When AgZnCuY3 [#139] is calculated with GGA-PBEsol (remark: doubtful: the k-mesh, or the interpolation on it, may be too coarse), the formation energy referenced to the P4/mmm phases of Y3CuZn2 and Y3CuAg2 is 5.554 meV atom⁻¹.